Calculated properties

1. Fe5Co4Ni in P4/m, +4.5% shear strain between [100] and [001]: DFT (PBEsol) theoretical band gap 0.00 eV
2. Nd₂Ru₂Al₂C in C2/m: DFT (PBEsol) electronic DOS in a window of about ±0.2 eV centered on the Fermi energy 1.692 states/eV per atom, spin polarization P close to the Fermi level 63.77 %, maximum atom-resolved spin moment 3.126 μ_B
3. C₁₀H₁₀Br₄N₂Pt in C2/m, +4.5% [001]/[010] shear strain: HSE06+D3 theoretical band gap 1.77 eV
4. Sc₅Ag₄Al in P4/mmm: TM theoretical band gap 0.00 eV
5. CsScS2 in P63/mmc, at 2 GPa: PET-OMAD-S (machine-learned potential) V/N 23.8 Å3/atom
6. CaFeIrGe₂ in F222, F222 configuration: DFT (r2SCAN) formation enthalpy -0.50 eV atom⁻¹
7. PdPbS₂Te in C2/m: revM11 theoretical band gap 4.66 eV
8. Ru₂NiGa₂ in I4mm: DFT (r2SCAN) electronic DOS in a window of about ±0.2 eV centered on the Fermi energy 1.153 states/eV per atom